{"compound": "LaY3In2", "space_group": "Pmc2_1", "system": "(110) surface, d_slab = 4.7 Å", "method": "HSE12", "work function [eV]": 3.43}
{"compound": "NiCuS4", "system": "Cl_{S} (site 2 of 2) in a sheet, 1 out of 24", "method": "r²SCAN", "work function [eV]": 5.25}
{"compound": "V2RhPd2", "space_group": "I4/mmm", "system": "(110) surface, d_slab = 3.8 Å", "method": "HSE06", "work function [eV]": 4.71}
{"compound": "BaIn4Sb2", "space_group": "C2/m", "system": "(010) surface, 12.7 Å film", "method": "HSE06", "work function [eV]": 3.81}
{"compound": "Nb3MoRu2", "space_group": "Cmmm", "system": "(010) surface, d_slab = 13.4 Å", "method": "PBEsol", "work function [eV]": 4.53}
{"compound": "Y5Ir4In", "space_group": "P4/mmm", "system": "(110) surface, d_slab = 4.7 Å", "method": "r2SCAN+SOC", "work function [eV]": 3.27}
{"compound": "HfTaCN", "space_group": "R-3m", "system": "(11-20) surface, d_slab = 4.8 Å", "method": "HSE06", "work function [eV]": 3.63}
{"compound": "ordered Hf0.5Ti1.5Mn", "space_group": "P4/mmm", "system": "(101) surface, d_slab = 5.7 Å", "method": "r²SCAN", "remark": "doubtful", "work function [eV]": 3.75}